DFT results

| Formula | System | Theory | Remark | lg(r/s⁻¹) per free surface site at 150 °C, starting from the gas at a pressure of 1 Torr | lg(r/s⁻¹) per free surface site at 250 °C, starting from the gas at a pressure of 1 Torr | lg(r/s⁻¹) per free surface site at 350 °C, starting from the gas at a pressure of 1 Torr | log10 k (k in s⁻¹) at 150 °C, starting from the adsorbed state | log10 k (k in s⁻¹) at 250 °C, starting from the adsorbed state | log10 k (k in s⁻¹) at 350 °C, starting from the adsorbed state |
|---|---|---|---|---|---|---|---|---|---|
| amorphous SiO2 with a free OH coverage of 1.4 per nm² | ligand transfer O* + SO2Cl2 → O-SO2Cl* + Cl*, which hands Cl to a top Si atom (originally bonded to 4 O), 1.45 nm² cell | transition-state theory on ωB97M-V//r2SCAN+rVV10 with a CCSD(T) cluster correction | not checked against measurements; one patch of a glass that a learned potential made; the site is in a strained three-membered ring; the surface is metastable, as it has a lower form | -23.5 | -18.9 | -15.8 | -18.9 | -13.0 | -8.9 |